Simulation summary

PET-OMat-S (machine-learned potential) gives Fe3Ir in Pmmn a lowest zone-centre optic mode frequency (negative when imaginary) of 82.94 cm⁻¹. PBEsol predicts that K3Cl2I in P-3m1 has a lowest zone-centre optic mode frequency (negative when imaginary) of 55.01 cm⁻¹. SevenNet-l3i5+D3(BJ) (machine-learned potential) predicts that AgBi2O3F in P21/m has a lowest zone-centre optic mode frequency (negative when imaginary) of 35.12 cm⁻¹. PBEsol predicts that Rb2PdSSe in Cmc21 has a lowest zone-centre optic mode frequency (negative when imaginary) of 15.33 cm⁻¹. Stillinger-Weber (force field) gives Zn5S2SeTe2 in I-4m2 a lowest zone-centre optic mode frequency (negative when imaginary) of 59.05 cm⁻¹. PBEsol gives CdHg2Zn2Se5 in I-4m2 a lowest zone-centre optic mode frequency (negative when imaginary) of 22.35 cm⁻¹. MACE-MPA-0 (machine-learned potential) predicts that PdAu3Sn6 in P21/c has a lowest zone-centre optic mode frequency (negative when imaginary) of 19.99 cm⁻¹. PBEsol gives ordered LaP0.2Sb0.8 in I4/mmm a lowest zone-centre optic mode frequency (negative when imaginary) of 32.54 cm⁻¹.